compound  space group  theory  mean hole mass within the layers [mₑ]
NbSe₂I₂  C2/m, monoclinic  r²SCAN+rVV10  1.91